1. Ca2Al2O5 [Fmmm], point defect Li_Ca: r2SCAN with HSE06 band edges (remark: further charges may be stable) photoluminescence linewidth at 300 K for recombination of a conduction-band electron with the defect in charge state 0 0.69 eV
2. Ca5Pt2 [C2/c], (001) surface, ending in half a plane of Ca over Ca and CaPt: DFT (r2SCAN) isotropic surface stress f (tensile positive) 0.8 N/m
3. CuAu-ordered Ga2AsP, point defect O_P, at the defect's most favorable μ limit: r2SCAN with HSE06 band edges (remark: further charges may be stable) charge-state +1 formation energy (EF at the VB maximum) 1.49 eV, charge-state 0 formation energy (EF at the VB maximum) 2.48 eV, charge-state -1 formation energy (EF at the VB maximum) 3.46 eV, charge-state -2 formation energy (EF at the VB maximum) 5.64 eV, charge-state -3 formation energy (EF at the VB maximum) 8.10 eV
4. BaZn(BO3)F [P-6], point defect K_Ba: DD-RSH-CAM (remark: further charges may be stable) (-/0) CTL above the VBM 1.97 eV, (-/0) CTL below the CBM 5.78 eV
5. Sr3Co(CN)3 [P63/m], point defect V_Co, at the defect's most favorable μ limit: r2SCAN with HSE06 band edges (remark: further charges may be stable) defect formation energy at mid-gap 3.13 eV
6. MgZn2O3 [Imm2], O vacancy, site 4d at 0 0.17 0.75: DD-RSH-CAM (remark: further charges may be stable) (+/2+) CTL above the VBM 2.94 eV, (+/2+) CTL below the CBM 1.97 eV, (0/+) CTL above the VBM 3.19 eV, (0/+) CTL below the CBM 1.72 eV
7. Hg3CdS4 [I-42m], point defect Mn_Cd: r2SCAN+rVV10 with HSE06 band edges unpaired electron count at charge +1 4, unpaired electron count at charge 0 5
8. 2H-MoS2, N_S–V_Mo complex: hybrid DFT (HSE06) (remark: the host may rearrange around N_S–v_Mo(-3); N_S–v_Mo(-3) may not be converged; N_S–v_Mo can rearrange into a lower defect; shallow levels aren't counted) lowest stable charge state q_min -3 e
9. Sc2Mn3Ru [C2/m], (110) surface, ending in half a plane of Mn over Sc: DFT (r2SCAN) workfunction 3.16 eV
10. Ba2ScO3F [I4mm], Ba on Sc's site: hybrid DFT (HSE06) (remark: further charges may be stable) (-/0) CTL above the VBM 1.03 eV, (-/0) CTL below the CBM 4.01 eV
11. wurtzite GaP(21-30) surface [P63mc], outermost layer GaP, subsurface GaP, from the bulk band edges: DFT (r2SCAN) CBM depth below vacuum 3.61 eV; vs expt.: GaP (F-43m): electron affinity 4 eV (300 K)
12. LiCa3OsO6(11-20) surface [R-3c], outermost layer Ca2O2, subsurface Ca, from the bulk band edges: DFT (r2SCAN) IP 3.17 eV
13. In2TeO6 [P321], point defect V_Te, Wyckoff position 1a (0, 0, 0): r2SCAN with HSE06 band edges unpaired electron count at charge +2 0.00, unpaired electron count at charge +1 1, unpaired electron count at charge 0 0.00, unpaired electron count at charge -2 0.00, unpaired electron count at charge -3 1
14. diamond cubic Si [Fd-3m], Ge on Si's site next to interstitial Si: hybrid DFT (HSE06) (0/2+) CTL above the VBM 0.62 eV, (0/2+) CTL below the CBM 0.52 eV, (-/0) CTL above the VBM 1.13 eV, (-/0) CTL below the CBM 0.01 eV
15. Sr2Ca(BO3)2 [C2/m], (001) surface, ending in Sr over 2 O, from the bulk band edges: hybrid DFT (HSE06) IP 5.59 eV
16. Na2Te2O5 [C2/c], point defect Mg_Na, on the 8f position with (x, y, z) = (0.05, 0.02, 0.41): r2SCAN with HSE06 band edges (0/+) CTL above the VBM 2.91 eV, (0/+) CTL below the CBM 1.18 eV, (-/0) CTL above the VBM 3.09 eV, (-/0) CTL below the CBM 1.00 eV
17. CuHg2AlS4 [I-4], point defect Cu_Hg, 2b site (0, 0, 0.5): DD-RSH-CAM (remark: further charges may be stable) (-/0) CTL above the VBM 1.31 eV, (-/0) CTL below the CBM 0.46 eV
18. InAl3P4 [P-43m], P on Al's site: r2SCAN with HSE06 band edges (+/2+) CTL above the VBM 1.16 eV, (+/2+) CTL below the CBM 1.24 eV, (0/+) CTL above the VBM 1.51 eV, (0/+) CTL below the CBM 0.90 eV, (-/0) CTL above the VBM 2.05 eV, (-/0) CTL below the CBM 0.36 eV
19. Pd5GaAs(100) surface [P4/mmm], outermost layer Pd3As, subsurface Pd2Ga and, on the other side, outermost layer Pd2Ga, subsurface Pd3As: DFT (r2SCAN) avg. surface energy γs 1.34 J m-2, directionally averaged mean tensile surface stress f 1.2 N/m
20. Zn2SnSiAs4 [I-4], (110) surface, ending in ZnSnAs2 over As and, on the other side, ending in As over ZnSi: DFT (r2SCAN) avg. surface energy γs 0.71 J m-2, offset of the empty surface band minimum below the bulk CBM 0.39 eV, directionally averaged mean tensile surface stress f 0.6 N/m
21. Cu2C3S3(111) surface [P-1], outermost layer Cu, subsurface Cu2C6S6: DFT (r2SCAN) isotropic surface stress f (tensile positive) 0.2 N/m
22. kesterite Ag2ZnGeS4, point defect Al_Zn: DD-RSH-CAM (remark: further charges may be stable) (0/+) CTL above the VBM 2.65 eV, (0/+) CTL below the CBM 0.03 eV
23. CrB4 [Pnnm], dilute Ca solute on Cr's site: DFT (r2SCAN) ΔH_sol at saturation 9.98 eV, solute relaxation volume 13.9 Å³ per solute atom
24. cubic AlAs, Be_Al–V_As complex: hybrid DFT (HSE06) (0/2+) CTL above the VBM 0.66 eV, (0/2+) CTL below the CBM 1.43 eV, (-/0) CTL above the VBM 1.73 eV, (-/0) CTL below the CBM 0.36 eV
25. Dy2ZnS4 [Pnma], point defect S_Zn: r2SCAN with HSE06 band edges photoluminescence linewidth at 300 K for recombination of a conduction-band electron with the defect in charge state -1 0.45 eV
26. coesite (SiO2) [C2/c], interstitial Si: DD-RSH-CAM (0/+) CTL above the VBM 6.17 eV, (0/+) CTL below the CBM 4.34 eV, (-/0) CTL above the VBM 8.20 eV, (-/0) CTL below the CBM 2.32 eV, (2-/-) CTL above the VBM 8.90 eV, (2-/-) CTL below the CBM 1.61 eV
27. Pr2Zn6Ge3(0001) surface [P-62m], outermost layer Zn3Ge3, subsurface Pr2Zn3: DFT (r2SCAN) workfunction 4.93 eV
28. Y2ZnO4(311) surface [C2/m], outermost layer ZnO (out of Y2ZnO4), subsurface Y2O3 (out of Y2ZnO4) and Y2ZnO4, from the bulk band edges: DFT (r2SCAN) CBM depth below vacuum 2.40 eV
29. In2Se5 [C2/c]: r2SCAN+rVV10 single-layer thickness (outermost atoms, center to center) 3.67 Å, bulk layer spacing d 6.12 Å, nearest atom-pair distance across the interlayer gap 3.39 Å
30. Ag2HgSiSe2S2 [Fmm2], point defect V_Se, at the defect's most favorable μ limit: r2SCAN with HSE06 band edges (remark: further charges may be stable) charge-state +2 formation energy (EF at the VB maximum) 0.65 eV, charge-state 0 formation energy (EF at the VB maximum) 1.27 eV
31. PdAsSe [P213], (110) surface, ending in Se over Pd2AsSe: DFT (r2SCAN) workfunction 5.16 eV
32. Ti3SiN2 [P63/mmc], dilute Ga solute: DFT (r2SCAN) (remark: it replaces Si) ΔH_sol at saturation -0.18 eV, solute relaxation volume 2.4 Å³ per solute atom